compound; system; theory; remark; result
bare Ru(0001); "reaction HfCp(NMe2)3 → C11H22HfN3* + H* (by C-H scission; HfCp(NMe2)3 = (cyclopentadienyl)tris(dimethylamido)hafnium) at a full inhibitor layer of iodoethane (bound by EtI → C2H4* + I* + ½ H2; 2.5 per nm²), less one molecule per cell,, 1.57 nm² cell"; r²SCAN+rVV10; -; "Bader charge on the reacting C atom in the transition state -0.31 e; Bader charge on the reacting H atom in the transition state -0.03 e"
bare molybdenum(110); "reaction CHO2* → H* + CO2 at a full inhibitor layer of HCOOH (bound by HCOOH → CHO2* + ½ H2; 7.2 per nm²), lateral cell area: 1.54 nm²"; r²SCAN+rVV10; -; "Bader charge on the reacting C atom in the transition state 1.55 e; Bader charge on the reacting H atom in the transition state -0.17 e"
otherwise H-covered 4H-SiC(000-1) with bilayer steps; "reaction NH3(g) → NH2* + H* (dissociative adsorption; NH2 goes to the Si atom and H to the C atom) at an atom of a step's edge and a top atom bonded to it (bare Si and bare C), 2.62 nm² cell"; r²SCAN+rVV10; -; "Bader charge on the reacting C atom in the transition state -2.71 e; Bader charge on the reacting Si atom in the transition state 2.96 e; Bader charge on the reacting N atom in the transition state -1.41 e; Bader charge on the reacting H atom in the transition state 0.41 e"
bare W(110); "reaction Hf(NEtMe)4 → C12H31HfN4* + H* (by C-H scission; Hf(NEtMe)4 = tetrakis(ethylmethylamido)hafnium) at a full inhibitor layer of butylphosphonic acid (bound by BuPO3H2 → PC4H10O3* + ½ H2; 5.4 per nm²), less one molecule per cell,, 1.48 nm² cell"; r²SCAN+rVV10; "an unconfirmed saddle; the reference layer relaxed to a lower form"; "Bader charge on the reacting C atom in the transition state -0.22 e; Bader charge on the reacting H atom in the transition state -0.22 e"
a-SiO2 (4.1 OH/nm²); "reaction [C3H8Si]H* + RuO4 → [C3H8Si]ORuO2(OH)* at a full inhibitor layer of (dimethylamino)trimethylsilane (bound by SiMe3(NMe2) + H* → SiC3H9* + C2H7N; 2.8 per nm²), lateral cell area: 1.45 nm²"; r²SCAN+rVV10; "an unconfirmed saddle; one patch of a glass that a learned potential made; the slab has a lower form"; "Bader charge on the reacting C atom in the transition state -0.78 e; Bader charge on the reacting H atom in the transition state 0.43 e"